Calculated properties

r²SCAN+rVV10 with HSE06 band edges gives the V_{S} defect in hafnium trisulfide (HfS3) (space group P21/m) (2e site at (0.62, 0.25, 0.83), most favorable growth conditions for the defect) a formation energy with Fermi level at valence band top (charge 0) of 0.25 eV.